According to HSE06 ΔSCF on r2SCAN geometries, P on N's site next to interstitial F in wurtzite GaN (P63mc) (charge +3, atom: P with 2 N at 1.71 to 1.79 Å and 3 Ga at 2.15 to 2.59 Å, part of the defect) (remark: such values missed their lab check, which had only other elements) has a P 2p BE shift referenced to the phosphorus-on-gallium defect with charge +2 of -2.70 eV.

According to PBEsol ΔSCF on r2SCAN geometries, F on C's site next to P on Si's site in 4H-SiC (P63mc) (4H polytype, charge 0, on the Si site with 4 C at 1.89 to 1.90 Å and the C site with 4 Si at 1.89 Å, atom: P with 3 C at 1.85 to 1.88 Å, part of the defect) (remark: such values missed their lab check, which had only other elements) has a P 2p BE shift referenced to the phosphorus-on-silicon defect with charge +1 of -2.31 eV.